Computed values

compound & symmetry & functional & result \\
\hline
Ni5Pt2Ga2 & C2/m & r²SCAN & formation enthalpy -0.27 eV per atom \\
AuZn6Ga12 & R-3 & r²SCAN & V$_{zz}$(Zn) 3.48 ×10²¹ V/m²; electric field gradient asymmetry η at the zinc nucleus 0.64; absolute value of eQV_zz/h at the zinc nucleus 10.3 MHz; highest Zn NQR frequency 2.88 MHz \\
Sc-Hf-Zn compound Sc$_2$HfZn$_8$ & C2/m, monoclinic & r²SCAN & ε$_2$^inter(3 eV) 12; ε$_2$^inter(5 eV) 10 \\
SrRhPdSnSb & P4/nmm & r²SCAN & free-carrier plasma frequency 4.24 eV; Fermi-surface rms average of v$_F$ 5.81 ×10⁵ m/s; product of resistivity and mean free path 16.3 ×10⁻¹⁶ Ω m²; minimum plasma frequency 2.39 eV; max. plasma freq. 4.92 eV; figure of merit ρλ along the optimal transport axis 12.1 ×10⁻¹⁶ Ω m² \\
barium nickel iridium arsenide (BaNiIrAs$_2$) & I-4m2, tetragonal & r²SCAN & Ba-5d N(E$_F$) per eV per Ba atom 0.59; Ni-3d N(E$_F$) per eV per Ni atom 0.58; Ir-5d N(E$_F$) per eV per Ir atom 0.75; As-4s N(E$_F$) per eV per As atom 0.034; As-4p N(E$_F$) per eV per As atom 0.45 \\
In2SiF6 & Fmmm & r²SCAN+rVV10 & K/G 2.58; longitudinal elastic wave velocity (v$_l$) 2.61 km/s; transverse sound velocity 1.32 km/s; mean sound velocity v$_m$ 1.48 km/s; Debye temperature (Θ$_D$) 176 K; κ$_{ph}$,min 0.46 W/m·K \\
Mg2Ga2Te2S3 & P-3m1 & r²SCAN+rVV10 & mean Bader charge on magnesium atoms 1.71 e; mean Bader charge on gallium atoms 0.89 e; mean Bader charge on tellurium atoms -0.49 e; mean Bader charge on sulfur atoms -1.41 e \\
indium chromium selenide (InCr$_4$Se$_8$) & F-43m, cubic & HSE06 & calculated bandgap E$_g$ for a single spin orientation 1.17 eV \\
Mg-Rh-Bi compound MgRh$_2$Bi & P4/mmm, tetragonal & r²SCAN & mean Bader charge on magnesium atoms 1.62 e; mean Bader charge on rhodium atoms -0.90 e; mean Bader charge on bismuth atoms 0.18 e \\
titanium gallium antimonide (Ti$_5$GaSb$_2$) & I4/mcm, tetragonal & r²SCAN & Ti-3d N(E$_F$) per eV per Ti atom 0.94; Ga-4s N(E$_F$) per eV per Ga atom 0.004; Ga-4p N(E$_F$) per eV per Ga atom 0.10; Sb-5s N(E$_F$) per eV per Sb atom 0.005; Sb-5p N(E$_F$) per eV per Sb atom 0.053 \\
chromium titanium selenide (CrTi$_4$Se$_8$) & C2/m, monoclinic & r²SCAN & average volume of chromium atoms by Bader partitioning 11.4 Å³; average volume of titanium atoms by Bader partitioning 9.8 Å³; average volume of selenium atoms by Bader partitioning 27.9 Å³ \\
Nb-V-W compound NbVW$_2$ & F-43m, cubic & r²SCAN & mean Bader charge on niobium atoms 0.57 e; mean Bader charge on vanadium atoms 0.69 e; mean Bader charge on tungsten atoms -0.63 e \\
VCo4Pt & P6/mmm & r²SCAN & D(E$_F$) 0.78 per eV per atom \\
thallium phosphide (TlP$_5$) & Pmc2$_1$, orthorhombic & HSE06 & calculated min. direct gap 1.89 eV; calculated energy gap including spin-orbit interaction 1.68 eV; calculated minimum direct band gap with spin-orbit coupling 1.84 eV \\
RbTlSnTe2 & C2/m & r²SCAN+rVV10 & average volume per atom 39.4 A^3/atom \\
monoclinic SiP2O7 & P21/c & r²SCAN shifted to the HSE06 gap & refractive index n (λ → ∞) 1.60; optical permittivity ε$_{opt}$ 2.57; 589 nm refractive index 1.61; optical anisotropy Δn in the long-wavelength limit 0.009; 589 nm birefringence 0.009; Abbe number 97 \\